Computed values

LAK on r2SCAN geometries gives an In atom (bonded to 5 O; 3.03 Å from the defect) at interstitial H (charge -1; as H on metal; nearest metals Zn at 1.7 Å, Ga at 1.9 Å, In at 3.0 Å, In at 3.3 Å and Zn at 3.4 Å) in InGaZnO4 with an amorphous structure (remark: such values missed their lab check, which had only other elements; a learned potential made the glass; usually not the lowest form at this charge) a quadrupole coupling C_Q of ¹¹⁵In of 208 MHz.